Computed values

We ran r²SCAN on HSE06 geometries on an Al dopant on a Si site complexed with a Mg dopant on a Si site in 4H-SiC (4H polytype, charge -1, spin 1, on the hexagonal site of Si and the quasi-cubic site of Si, about Cs symmetry, nucleus: C with 3 Si at 1.86 to 1.87 Å and 1 Mg at 2.15 Å, 3.55 Å from the atom with the most spin) and found that its spin density integrated over the atom's Voronoi cell is 0.473 electrons.
We ran r²SCAN on HSE06 geometries on a Ti dopant on a Hf site complexed with a Si vacancy defect in zircon-type HfSiO4 (charge -3, spin 1/2, about Cs symmetry, nucleus: Hf with 8 O at 2.05 to 2.27 Å, 2.05 Å from the atom with the most spin) and found that its spin density integrated over the atom's Voronoi cell is -0.005 electrons.
When a Nb dopant on a Si site in zincblende Si0.5Ge0.5 (F-43m) (an ordered alloy, charge -1, spin 1, about Td symmetry, nucleus: Nb with 4 Ge at 2.53 Å, part of the defect and with the most spin) is calculated with r²SCAN on HSE06 geometries, the spin density integrated over the atom's Voronoi cell is 1.507 electrons.
When a Ti dopant on a Hf site complexed with a Zr dopant on a Hf site in ferroelectric orthorhombic HfO2 (charge +1, spin 1/2, about C1 symmetry, nucleus: Hf with 7 O at 2.03 to 2.26 Å, 2.26 Å from the atom with the most spin) is calculated with DD-PBE0 on HSE06 geometries (remark: a lower, rearranged state exists; the electron may be partly the host's own), the spin density integrated over the atom's Voronoi cell is -0.005 electrons.
When a Mn dopant on a Ga site complexed with a P dopant on a N site in wurtzite GaN (P63mc) (charge +1, spin 3/2, about Cs symmetry, nucleus: Ga with 4 N at 1.92 to 1.98 Å, 2.89 Å from the atom with the most spin, mean of 2 alike) is calculated with HSE06, the spin density integrated over the atom's Voronoi cell is 0.005 electrons, the site-projected net spin of s character (PAW sphere) is 0.002 electrons, the p-orbital spin population in the atom's PAW sphere is 0.002 electrons and the d-projected spin magnetization within the atom's PAW sphere is 0.002 electrons.
When Mn on Si's site in Si2N2O (Cmc21) (charge -2, spin 5/2, about C1 symmetry, nucleus: Mn with 1 O at 1.92 Å and 3 N at 1.99 to 2.02 Å, part of the defect and with the most spin) is calculated with r²SCAN on HSE06 geometries, the spin density integrated over the atom's Voronoi cell is 4.465 electrons.
When Fe on La's site in hexagonal La2O3 (P-3m1) (charge +2, spin 7/2, about Cs symmetry, nucleus: La with 7 O at 2.33 to 2.71 Å, 5.87 Å from the atom with the most spin, mean of 2 alike) is calculated with HSE06, the spin density integrated over the atom's Voronoi cell is 0.011 electrons, the site-projected net spin of s character (PAW sphere) is 0.001 electrons, the p-orbital spin population in the atom's PAW sphere is 0.009 electrons, the d-projected spin magnetization within the atom's PAW sphere is -0.002 electrons and the f-orbital spin population in the atom's PAW sphere is 0.003 electrons.
When a substitutional In impurity complexed with a substitutional Pt impurity in diamond cubic Si (charge 0, spin 1/2, about Cs symmetry, nucleus: In with 3 Si at 2.54 to 2.55 Å and 1 Pt at 2.63 Å, part of the defect, 3.95 Å from the atom with the most spin) is calculated with DD-PBE0 on HSE06 geometries, the spin density integrated over the atom's Voronoi cell is 0.013 electrons.
We ran r²SCAN on HSE06 geometries on interstitial Ti in zinc-blende GaAs (F-43m) (charge +2, spin 1, about C3v symmetry, nucleus: Ga with 4 As at 2.44 to 2.49 Å, 4.7 Å from the atom with the most spin, mean of 6 alike) and found that its spin density integrated over the atom's Voronoi cell is 0.005 electrons.
We ran r²SCAN on HSE06 geometries on a substitutional Mg impurity complexed with the H interstitial in diamond (C) (charge 0, spin 1/2, about Cs symmetry, nucleus: C with 4 C at 1.46 to 1.56 Å, 1.46 Å from the atom with the most spin, mean of 2 alike) and found that its spin density integrated over the atom's Voronoi cell is 0.001 electrons.
When La on Hf's site next to W on Hf's site in HfZrO4 (Pc) (polar orthorhombic phase, Hf and Zr in alternate (001) planes, charge -1, spin 1, about C1 symmetry, nucleus: La with 8 O at 2.23 to 2.92 Å, part of the defect, 3.68 Å from the atom with the most spin) is calculated with DD-PBE0 on HSE06 geometries, the spin density integrated over the atom's Voronoi cell is 0.004 electrons.
When a S dopant on an O site in rutile SnO2 (charge +1, spin 1/2, about C2v symmetry, nucleus: Sn with 5 O at 1.91 to 2.08 Å and 1 S at 2.36 Å, 2.36 Å from the atom with the most spin) is calculated with r²SCAN on HSE06 geometries (remark: this charge is never the stable one), the spin density integrated over the atom's Voronoi cell is -0.006 electrons.
We ran PBEsol on HSE06 geometries on a P vacancy defect complexed with the H interstitial in zincblende GaP (charge -1, spin 1/2, about Cs symmetry, nucleus: Ga with 4 P at 2.36 to 2.37 Å, 3.96 Å from the atom with the most spin, mean of 2 alike) and found that its spin density integrated over the atom's Voronoi cell is 0.021 electrons.
We ran HSE06 on an Os dopant on a Si site in quartz (SiO2) (P3221) (charge +2, spin 1, about C2 symmetry, nucleus: Si with 4 O at 1.58 to 1.72 Å, 3.27 Å from the atom with the most spin, mean of 2 alike) (remark: the ground state is unsure) and found that its spin density integrated over the atom's Voronoi cell is 0.005 electrons, its site-projected net spin of s character (PAW sphere) is 0.001 electrons, its p-orbital spin population in the atom's PAW sphere is 0.002 electrons and its d-projected spin magnetization within the atom's PAW sphere is 0.002 electrons.
When Se on N's site in beta-Si3N4 (P63/m) (charge -2, spin 1/2, on the N site with 3 Si at a mean 1.74 Å, about C1 symmetry, nucleus: Si with 4 N at 1.69 to 1.75 Å, 5.53 Å from the atom with the most spin) is calculated with DD-PBE0 on HSE06 geometries (remark: this charge is never the stable one), the spin density integrated over the atom's Voronoi cell is 0.005 electrons.
When a C dopant on an Al site complexed with an Y dopant on an Al site in alpha-Al2O3 (charge +2, spin 1/2, about C1 symmetry, nucleus: Y with 6 O at 2.02 to 2.38 Å, part of the defect, 4.23 Å from the atom with the most spin) is calculated with r²SCAN on HSE06 geometries, the spin density integrated over the atom's Voronoi cell is 0.003 electrons.
When Y on Al's site next to interstitial N in wurtzite AlN (P63mc) (charge +2, spin 1/2, about C1 symmetry, nucleus: Y with 6 N at 2.11 to 3.10 Å, part of the defect, 2.35 Å from the atom with the most spin) is calculated with HSE06, the spin density integrated over the atom's Voronoi cell is 0.008 electrons, the site-projected net spin of s character (PAW sphere) is -0.001 electrons, the d-projected spin magnetization within the atom's PAW sphere is 0.007 electrons and the f-orbital spin population in the atom's PAW sphere is 0.002 electrons.
We ran r²SCAN on HSE06 geometries on a substitutional Cd impurity in alpha-Ge (at the measured lattice, charge 0, spin 1, about C3v symmetry, nucleus: Ge with 4 Ge at 2.44 to 2.46 Å, 2.44 Å from the atom with the most spin, mean of 6 alike) (remark: probably depends on the cell's size; sensitive to the k-mesh) and found that its spin density integrated over the atom's Voronoi cell is 0.032 electrons.
We ran PBEsol on HSE06 geometries on a P-on-In antisite complexed with an In vacancy defect in zincblende InP (charge 0, spin 1/2, about Cs symmetry, nucleus: P with 3 In at 2.51 to 2.53 Å, 3.92 Å from the atom with the most spin, mean of 2 alike) (remark: a lower, rearranged state exists) and found that its spin density integrated over the atom's Voronoi cell is 0.039 electrons.
When Pt on Ti's site in rutile TiO2 (P42/mnm) (charge +2, spin 1, about C1 symmetry, nucleus: Ti with 6 O at 1.81 to 2.14 Å, 2.14 Å from the atom with the most spin, mean of 2 alike) is calculated with DD-PBE0 on HSE06 geometries, the spin density integrated over the atom's Voronoi cell is -0.013 electrons.
We ran PBEsol on HSE06 geometries on a Cu dopant on a Ge site in tetragonal GeO2 (charge -2, spin 1/2, about C2h symmetry, nucleus: Ge with 6 O at 1.83 to 1.96 Å, 3.38 Å from the atom with the most spin, mean of 2 alike) and found that its spin density integrated over the atom's Voronoi cell is 0.002 electrons.
We ran PBEsol on HSE06 geometries on a Fe dopant on a Ga site complexed with a S dopant on an O site in beta-Ga2O3 (charge +2, spin 5/2, on the O site with 3 Ga at a mean 1.91 Å and the Ga site with 6 O at a mean 2.00 Å, about C1 symmetry, nucleus: Fe with 5 O at 1.94 to 2.10 Å and 1 S at 2.63 Å, part of the defect and with the most spin) and found that its spin density integrated over the atom's Voronoi cell is 3.960 electrons.